First-principles data

Zn-doped Σ19 (116)[1-10] symmetric tilt grain boundary of bcc Mo, substitutional (Mo replaced), solute loading 1.63 atoms per nm² by r²SCAN → minimum Zn–Mo separation 2.58 Å, Q_Bader of solute Zn -0.46 e, additional expansion perpendicular to the boundary plane vs. the clean boundary -0.11 Å